DFT-r2SCAN gives interstitial F at the coincidence interface of Si-terminated CoSi2(111) with Ta-terminated WC-type TaN(0001) (most stable interstitial site, one solute atom per 0.86 nm², matched at 7:12 surface cells, rotated by 10.9°, TaN strained by -2.2% and -2.2%) (remark: not checked against measurements; an idealized interface, with no sites tried inside the TaN) a segregation energy from its most stable form, which pushes one Co off its site into an interstice, in bulk CoSi2 (negative if bound) of -0.98 eV.